Calculations on B6N5P (P-6m2, No. 187) with MACE-MPA-0+D3(BJ) (machine-learned potential) yield a C44 of 3.30 GPa and a ν (Hill average) of 0.326.
With vdW-DF-cx, we obtain for Hf4S2Se3Te3 (P3m1, No. 156) a volume per atom of 25.3 A^3/atom.
With GGA-PBEsol, we obtain for PbSiCSn (P3m1, No. 156) (on the lattice of GeSiCSn) a calculated band-gap energy of 0.00 eV.
With GGA-PBEsol, we obtain for Cs2LiBiBr6 (P4/mmm) a volume per atom of 35.8 A^3/atom.
With r²SCAN, we obtain for TaCrC2 (P4/mmm) an E_f of -0.36 eV per atom.
With GGA-PBE, we obtain for CrMoN2 (Cc, No. 9) (remark: doubtful) a volume per atom of 9.2 A^3/atom.
With r²SCAN, we obtain for ordered Mo0.25W0.75 (Fm-3m, No. 225) a volume per atom of 15.9 A^3/atom.
With PBE+U, we obtain for EuNi3Al9 (R32, No. 155) a largest local spin magnetic moment μ_spin of 6.680 Bohr magnetons.